Computed values

At the r2SCAN on HSE06 geometries level, Rh_Zn in wurtzite ZnO (P63mc) (charge +2, spin 1/2, about Cs symmetry, nucleus: Rh with 5 O at 1.89 to 2.05 Å, part of the defect and with the most spin) (remark: transition-metal guests' couplings missed their lab check; the orbital term is left out, and may be large) shows an isotropic hyperfine constant a_iso of rhodium-103 of 45.6 MHz and an anisotropic ¹⁰³Rh hyperfine constant b (A∥ = a + 2b) of 21.4 MHz.